Computed values

r²SCAN gives Sc9GaN9 (P4/mmm) a formation energy of -1.99 eV/atom.
r²SCAN gives the (101) surface of Ca7AgZn8O16 (Pm) (remark: may be polar) a surface energy of 0.99 J/m2.